Formula & Symmetry & Case & Functional & Remark & Result & measured \\
\hline
monoclinic HfTaWMo & Pm & - & PET-OMat-S (machine-learned potential) & - & volume 17.7 Å³ per atom & - \\
orthorhombic Be2PdO4 & Cmmm & - & r²SCAN+D3(BJ) & - & hole mass (harmonic mean over directions) 1.987 m_e & - \\
monoclinic Cd4Mg2Se5Te & Cm & - & DFT-PBEsol & doubtful & mean electronic relative permittivity 6.653; long-wavelength refractive index (mean over directions) 2.579 & - \\
CdV2Te4 & C2/m & on the lattice of MgV2Te4 & DFT-HSE06 & - & calculated band gap 0.00 eV & - \\
rhombohedral In4AsBi3 & R3m & using the Ga4AsBi3 cell parameters & optPBE-vdW & - & density of states within about 0.2 eV of the Fermi level 0.085 states/eV per atom & - \\
HfN & P63/mmc & - & DFT-PBEsol & - & density of states within about 0.2 eV of the Fermi level 0.256 states/eV per atom; mean Fermi velocity 5.354 10⁵ m/s; shear modulus (Hill average) 176.7 GPa; Young's modulus (Hill average) 439.6 GPa; elastic constant C11 557.1 GPa; elastic constant C12 157.0 GPa & HfN (Fm-3m): Young's modulus = 420 GPa (ceramic, 298 K, 5% porosity); HfN (cubic, Fm-3m): shear modulus = 202 GPa \\
cubic polonium(IV) oxide & Fm-3m & (001)-plane biaxial strain: +3%, cell clamped out of plane & DFT-r2SCAN & without LO-TO splitting & highest zone-center phonon frequency 448 cm⁻¹ & - \\
Cu3SbTe4 & P-43m & - & SevenNet-0 (machine-learned potential) & - & formation energy -0.11 eV per atom & - \\
monoclinic Y3ScCu4Si4 & C2/m & - & PET-OMat-S (machine-learned potential) & - & shear modulus (Hill average) 61.46 GPa; Young's modulus (Hill average) 151.3 GPa; highest zone-centre vibration of the computed cell 342.4 cm⁻¹; Poisson's ratio (Hill average) 0.231; longitudinal speed of sound in a polycrystal 5.792 km/s; transverse speed of sound in a polycrystal 3.426 km/s & - \\
orthorhombic indium orthotantalate & Cmmm & shear strain of +1.5% between the [010] and [100] directions & PET-OMat-S (machine-learned potential) & - & energy relative to the unstrained cell 0.233 meV/atom; shear stress 0.429 GPa & - \\
rhombohedral KSrSCl & R3m & - & DFT-HSE06 & - & mean electron effective mass 0.38 electron masses & - \\
β-cristobalite silicon(IV) oxide & I-42d & - & DFT-HSE06 & - & calculated band gap 7.59 eV & SiO2 (amorphous, fused silica): band gap = 9.0 eV (298 K) \\
rhombohedral PbSnSSe & R-3m & (0001) biaxial strain, ε = -2% & DFT-r2SCAN & - & volume 26.4 Å³ per atom & - \\
orthorhombic MgIn3Ga2O8 & Imm2 & - & BLYP & doubtful: it includes the strain energy of another functional's geometry & energy of mixing from MgGa5O8 and MgIn5O8 in the F-43m structure 22.99 meV/atom & - \\
orthorhombic Zn2Al & Cmmm & - & DFT-HSE06 & - & volume 15.8 Å³ per atom & - \\
trigonal ordered ZnS0.5Te0.5 & P3m1 & - & PET-OMAD-S (machine-learned potential) & - & elastic constant C44 19.84 GPa; Poisson's ratio (Hill average) 0.306; longitudinal speed of sound in a polycrystal 4.282 km/s; transverse speed of sound in a polycrystal 2.263 km/s; elastic Debye temperature 263.0 K & - \\